SCAN predicts that Cs4GaI5 (I4, No. 79) (remark: doubtful) has an average electron effective mass of 0.77 m_e. PET-OMAD-S (machine-learned potential) gives PdIn3Zn4 (P4/mmm, No. 123) (remark: doubtful: it relaxed to a cell whose proportions differ from the given one's by over 8%) an average volume per atom of 18.2 Å³/atom. PET-OMat-S (machine-learned potential) predicts that WMoN2 (Amm2) has an E_f of -0.31 eV/atom. AM05 predicts that NbIr2Pt (P4/mmm) has a N(E) within ~0.4 eV of EF of 0.553 states/eV per atom and a ΔE_mix vs. Pm-3m NbIr3 and Pm-3m NbPt3 of 1.706 meV per atom.